Within DFT-r2SCAN, a Ga atom (bonded to 4 O; 2.86 Å from the defect) at an O vacancy (charge 0; the missing O was bonded to 1 Ga and 2 Zn; nearest metals Ga at 1.4 Å, Zn at 1.8 Å, Zn at 1.9 Å, Ga at 2.9 Å and Ga at 3.0 Å) in amorphous InGaZnO4 (cooled at 3 K/ps) (remark: not checked against measurements; a learned potential made the glass; with the core hole its sign may differ) is found to have a Ga 1s binding energy shift in the initial-state approximation, relative to the Ga mean in the pristine film of 0.04 eV and an initial-state Ga 1s core-level binding energy shift relative to the same atom in the defect-free structure of 0.00 eV.